Calculated properties

| Compound | Symmetry | Functional | Atomic volume [A^3/atom] |
|---|---|---|---|
| Al₂SeSH₂ | P1 | optB88-vdW | 20 |